DFT results

According to DFT-r2SCAN, Fe2Co4ZnAs [P4/mmm] has a magnetic moment of 1.38 μB/atom.

At the DFT-r2SCAN level, orthorhombic NaAlS2 [Pna2_1, #33] shows a magnetic moment of 0.00 μB/atom.

According to r²SCAN+rVV10, RbCu2AuTe2 [C2/m] has a magnetic moment of 0.00 μB/atom.

At the r²SCAN+rVV10 level, Y2TcO4 [Cmce] shows a magnetic moment of 0.00 μB/atom.

At the DFT-r2SCAN level, tetragonal AcAl2Si2 [P4/nmm, #129] shows a magnetic moment of 0.00 μB/atom.

At the DFT-r2SCAN level, monoclinic RbLi3BeO3 [P2_1, #4] shows a magnetic moment of 0.00 μB/atom.

At the r²SCAN+rVV10 level, monoclinic V(OH)2 [C2/m, #12] shows a magnetic moment of 0.00 μB/atom.

At the r²SCAN+U+rVV10 level, cubic RbCoCl3 [Pm-3m, #221] shows a magnetic moment of 0.00 μB/atom.

At the DFT-r2SCAN level, trigonal Rb2NaIrBr6 [P-3m1, #164] shows a magnetic moment of 0.00 μB/atom.

According to r²SCAN+rVV10, monoclinic LaBi2 [C2/m, #12] has a magnetic moment of 0.00 μB/atom.

At the r²SCAN+rVV10 level, monoclinic NaTlBaO3 [C2/c, #15] shows a magnetic moment of 0.00 μB/atom.

According to DFT-PBE, orthorhombic BaZnOS [Cmcm, #63] has a magnetic moment of 0.00 μB/atom.

At the DFT-r2SCAN level, (H3O)CoF3 [R3c] shows a magnetic moment of 0.00 μB/atom.

According to r²SCAN+rVV10, Sr2SeS [Fd-3m] has a magnetic moment of 0.00 μB/atom.

At the DFT-PBE level, cubic LiBaAlF6 [F-43m, #216] shows a magnetic moment of 0.00 μB/atom.

At the DFT-r2SCAN level, hexagonal Li12Sr4La [P-6m2, #187] shows a magnetic moment of 0.00 μB/atom.

At the r²SCAN+rVV10 level, trigonal Cr2CBr2 [P-3m1, #164] shows a magnetic moment of 0.00 μB/atom.

According to r²SCAN+rVV10, CuBP2Se6 [P1] has a magnetic moment of 0.00 μB/atom.

According to r²SCAN+U+rVV10, CrVTeBr3 [C2/m] has a magnetic moment of 1.00 μB/atom.

According to r²SCAN+rVV10, orthorhombic CsFe2TeSe2 [Cmcm, #63] has a magnetic moment of 0.00 μB/atom.

According to DFT-r2SCAN, orthorhombic NaNb3O8 [Pmmn, #59] has a magnetic moment of 0.00 μB/atom.

According to DFT-r2SCAN, Mn2FeSn3 [Cmmm] has a magnetic moment of 0.00 μB/atom.

At the r²SCAN+U level, monoclinic NaNi3O6 [Cm, #8] shows a magnetic moment of 0.10 μB/atom.

At the HSEsol level, orthorhombic BaCaMgTe3 [Cmcm, #63] shows a magnetic moment of 0.00 μB/atom.

According to DFT-r2SCAN, hexagonal LuTa2WB8 [P6/mmm, #191] has a magnetic moment of 0.00 μB/atom.

At the DFT-r2SCAN level, monoclinic Lu2MoO6 [C2/c, #15] shows a magnetic moment of 0.00 μB/atom.

According to DFT-r2SCAN, tetragonal BaNiS2 [P4/nmm, #129] has a magnetic moment of 0.00 μB/atom.

According to r²SCANh, T-YTaO4 has a magnetic moment of 0.00 μB/atom.

At the DFT-r2SCAN level, AlO(OH) [Fdd2] shows a magnetic moment of 0.00 μB/atom.

According to DFT-r2SCAN, NiMnO(SO4) [C2/m] has a magnetic moment of 0.38 μB/atom.

At the DFT-r2SCAN level, orthorhombic RaYMn2O5 [P222_1, #17] shows a magnetic moment of 0.00 μB/atom.

At the DFT-PBE level, tetragonal Li2BaTe2 [I4/mmm, #139] shows a magnetic moment of 0.00 μB/atom.